Simulation summary

## tetragonal Ti3Mo2Rh (space group P4/mmm)
DFT (r2SCAN) results
phonon-limited resistivity at 300 K: 25.4 μΩ cm

## BaCu2Ni (space group R3m)
DFT (PBEsol) results
phonon-limited resistivity at 300 K: 12.3 μΩ cm

## hcp titanium, -0.8% uniaxial strain parallel to [1-100]
DFT (r2SCAN) results
phonon-limited resistivity at 300 K: 48.9 μΩ cm
expt.: unstrained Ti (P63/mmc): resistivity = 42 μΩ cm (bulk)

## HfTa2NbC4 (space group Pmm2)
DFT (r2SCAN) results
phonon-limited resistivity at 300 K: 28.9 μΩ cm

## tetragonal NbMo5 (space group P4/mmm)
DFT (PBEsol) results
phonon-limited resistivity at 300 K: 5.2 μΩ cm

## hexagonal Ta2VN3 (space group P-62c)
DFT (PBEsol) results
phonon-limited resistivity at 300 K: 19.7 μΩ cm

## AgCd (space group P4/mmm)
DFT (r2SCAN) results
phonon-limited resistivity at 300 K: 4.1 μΩ cm
expt.: AgCd (Pm-3m): resistivity = 6.6 μΩ cm (298 K)

## orthorhombic LaAuSi (space group Pmmm)
DFT (PBEsol) results
phonon-limited resistivity at 300 K: 42.2 μΩ cm

## elemental silver, +1.6% uniaxial strain parallel to [111]
DFT (PBEsol) results
phonon-limited resistivity at 300 K: 1.7 μΩ cm
expt.: unstrained Ag (Fm-3m): resistivity = 1.59 μΩ cm (bulk)

## tetragonal Sc2TiAlC (space group P4/mmm)
DFT (r2SCAN) results
phonon-limited resistivity at 300 K: 29.7 μΩ cm

## rhombohedral Y2Ru3Ni (space group R-3m)
DFT (PBEsol) results
phonon-limited resistivity at 300 K: 34.8 μΩ cm

## tetragonal Cu2STe (space group P-4m2)
DFT (r2SCAN) results
phonon-limited resistivity at 300 K: 21.7 μΩ cm

## PtPd3 (space group Pmm2)
DFT (PBEsol) results
phonon-limited resistivity at 300 K: 20.1 μΩ cm

## rhombohedral BaRh2Cu (space group R-3m)
DFT (PBEsol) results
phonon-limited resistivity at 300 K: 55.8 μΩ cm

## Pd3Cu (space group Pmmm)
DFT (r2SCAN) results
phonon-limited resistivity at 300 K: 15.0 μΩ cm

## tetragonal Ti3MoRu2 (space group P4/mmm)
DFT (PBEsol) results
phonon-limited resistivity at 300 K: 12.6 μΩ cm